Computed values

formula  functional  remark  result
In substitutional at the Mo site of freestanding single-layer 2H-MoTe2  r2SCAN+rVV10  not checked against measurements  formation energy when neutral (from solid In and bcc Mo) 2.88 eV
an adatom of Al on free-standing monolayer 2H-WSe2  DFT-HSE06  not checked against measurements  formation energy when neutral (from fcc Al) 2.71 eV
C on B's site in free-standing monolayer h-BN  DFT-HSE06  not checked against measurements  formation energy when neutral (from graphite and α-B) 4.44 eV
N on Zr's site in free-standing monolayer ZrNCl (β)  DFT-HSE06  not checked against measurements  formation energy when neutral (from N2 gas and hcp Zr) 10.93 eV
same-plane divacancy V_2Se in freestanding 1L-GeSe (puckered phase)  r2SCAN+rVV10  the same atoms are lower as another defect; not checked against measurements  formation energy when neutral (from solid Se) 3.34 eV; formation energy when neutral (Ge-rich) 3.00 eV; formation energy when neutral (Se-rich) 3.34 eV
C on Se's site in free-standing monolayer 1T-ZrSe2  rev-vdW-DF2  depends on the cell's size; a carrier spreads over the cell; a lower bound, as the guest's own compounds aren't counted; not checked against measurements  formation energy when neutral (Zr-rich, with C from graphite) 1.80 eV; formation energy when neutral (Se-rich, with C from graphite) 3.74 eV
Ag on W's site in free-standing monolayer 2H-WS2  DFT-HSE06  a lower bound, as the guest's own compounds aren't counted; not checked against measurements  formation energy when neutral (W-rich, with Ag from fcc Ag) 7.11 eV; formation energy when neutral (S-rich, with Ag from fcc Ag) 4.36 eV
Mo on Se's site beside a vacancy of Se in the same plane in free-standing monolayer 2H-MoSe2  rev-vdW-DF2  not checked against measurements  formation energy when neutral (from bcc Mo and solid Se) 6.95 eV; formation energy when neutral (Mo-rich) 5.10 eV; formation energy when neutral (Se-rich) 8.79 eV
Sc substitutional at the Mo site of freestanding single-layer 2H-MoS2  DFT-HSE06  not checked against measurements  formation energy when neutral (from hcp Sc and bcc Mo) 0.71 eV
NH_S in free-standing monolayer 1T-SnS2  r2SCAN+rVV10  a lower bound, as the guest's own compounds aren't counted; not checked against measurements  formation energy when neutral (Sn-rich, with N from N2 gas and H from H2 gas) -0.44 eV; formation energy when neutral (S-rich, with N from N2 gas and H from H2 gas) 0.25 eV
interstitial Se inside the layer in free-standing monolayer GaSe  DFT-HSE06  not checked against measurements  formation energy when neutral (from solid Se) 0.60 eV; formation energy when neutral (Ga-rich) 2.02 eV; formation energy when neutral (Se-rich) 0.60 eV
O_ad on free-standing ML β-Sb  rev-vdW-DF2  depends on the cell's size; not checked against measurements  formation energy when neutral (from O2 gas) -1.48 eV
freestanding 1T-HfS2 monolayer with one Au adatom  rev-vdW-DF2  depends on the cell's size; not checked against measurements  formation energy when neutral (from fcc Au) 2.10 eV
Se_S in free-standing monolayer GaS  rev-vdW-DF2  not checked against measurements  formation energy when neutral (from solid Se and α-S) 0.25 eV
neighbouring Se vacancies within a single Se atomic plane of free-standing monolayer 1T-HfSe2  DFT-HSE06  depends on the cell's size; not checked against measurements  formation energy when neutral (from solid Se) 7.31 eV; formation energy when neutral (Hf-rich) 2.67 eV; formation energy when neutral (Se-rich) 7.31 eV
manganese atom replacing zirconium in a free-standing 1T-ZrS2 monolayer  r2SCAN+rVV10  a lower bound, as the guest's own compounds aren't counted; not checked against measurements  formation energy when neutral (Zr-rich, with Mn from α-Mn) 3.56 eV; formation energy when neutral (S-rich, with Mn from α-Mn) -1.63 eV
vacancy on an outer site of N in free-standing monolayer WSi2N4  DFT-HSE06  not checked against measurements  formation energy when neutral (from N2 gas) 5.54 eV
Cl_Te in free-standing monolayer GaTe  r2SCAN+rVV10  a lower bound, as the guest's own compounds aren't counted; not checked against measurements  formation energy when neutral (Ga-rich, with Cl from Cl2 gas) -0.48 eV; formation energy when neutral (Te-rich, with Cl from Cl2 gas) 0.23 eV
single-atom O adsorbate on free-standing puckered GeS monolayer  DFT-HSE06  the same atoms are lower as another defect; depends on the cell's size; not checked against measurements  formation energy when neutral (from O2 gas) -1.67 eV
vacancy on an inner site of S in free-standing monolayer TiS3  rev-vdW-DF2  depends on the cell's size; the same atoms are lower as another defect; not checked against measurements  formation energy when neutral (from α-S) 2.44 eV; formation energy when neutral (Ti-rich) 1.06 eV; formation energy when neutral (S-rich) 2.44 eV
single-atom Se adsorbate on free-standing puckered SnSe monolayer  rev-vdW-DF2  not checked against measurements  formation energy when neutral (from solid Se) 0.69 eV; formation energy when neutral (Sn-rich) 1.37 eV; formation energy when neutral (Se-rich) 0.69 eV
an adatom of Ag on free-standing monolayer phosphorene  r2SCAN+rVV10  not checked against measurements  formation energy when neutral (from fcc Ag) 1.66 eV
Ta substitutional at the W site of freestanding single-layer 2H-WTe2  DFT-HSE06  a lower bound, as the guest's own compounds aren't counted; not checked against measurements  formation energy when neutral (W-rich, with Ta from bcc Ta) -0.85 eV; formation energy when neutral (Te-rich, with Ta from bcc Ta) -1.24 eV
phosphorus atom replacing sulfur in a free-standing 1T-PtS2 monolayer  r2SCAN+rVV10  not checked against measurements  formation energy when neutral (from black P and α-S) 1.13 eV